DFT results

crystal, symmetry, case, method, remark, highest Γ-point phonon frequency [cm^-1]
MoLiRb2F6, "Fm-3m, #225", same cell size and shape as K2LiMoF6, PET-OMat-S (machine-learned potential), without LO-TO splitting, 511
Al3PtHf2, "Cmmm, #65", same cell size and shape as Ti2PtAl3, DFT (r2SCAN), without LO-TO splitting, 375
Sn2CdMg2Te5, "R3m, #160", same cell size and shape as Mg2CdZn2Te5, PET-MAD-S 1.6 (machine-learned potential), without LO-TO splitting, 333
ordered LiMg0.5Zn0.5Bi, "P-4m2, #115", -, DFT (r2SCAN), without LO-TO splitting, 330